DFT results

| Formula | Space group | Theory | Remark | Calculated band gap [eV] |
|---|---|---|---|---|
| Al2AsSb | #115 | HSE06 hybrid DFT | - | 1.4 |
| RbNbO3 | P4mm | DFT (PBE) | doubtful: the cells may differ in a second way, such as a distortion that only some of them made, so their differences needn't come from the stated change | 1.7 |